Calculated properties

Task: estimate the transition-state theory on ωB97M-V//r2SCAN+rVV10 result for the reaction Si-H* + Sb(OEt)3 → Si-Sb(OEt)2* + EtOH (ligand exchange on a hydrogen-ended surface) on H-passivated Si(100)-(2×1), each dimer atom bonded to one H (periodic surface cell, 1.18 nm²) (remark: not checked against measurements).
Answer: log10 of the rate constant of crossing the barrier in s⁻¹ (from the adsorbed state, 100 °C) -2.1, log10 of the rate constant of crossing the barrier in s⁻¹ (from the adsorbed state, 200 °C) 1.1, log10 of the rate constant of crossing the barrier in s⁻¹ (from the adsorbed state, 300 °C) 3.1 and log10 of the rate constant of crossing the barrier in s⁻¹ (from the adsorbed state, 400 °C) 4.5